DFT results

Formula & Symmetry & System & Functional & Remark & Result \\
\hline
Ba$_{2}$InO$_{4}$ (001) & I4/mmm & slab thickness = 19.8 Å & SG4 & doubtful: it includes the strain energy of another functional's geometry & surface energy 0.5 J/m2 \\
Be$_{2}$Zn$_{3}$SSe$_{4}$ (010) & Cm & slab thickness = 5.7 Å & HSE & - & surface energy 0.4 J/m2 \\
Ca$_{2}$PbBr$_{6}$ (10-10) & P-31m & slab thickness = 6.3 Å & r²SCAN & - & surface energy 0.4 J/m2 \\
wolframite-type InTaO$_{4}$ (001) & - & slab thickness = 7.8 Å & HSEsol & - & ionization potential 7.8 eV \\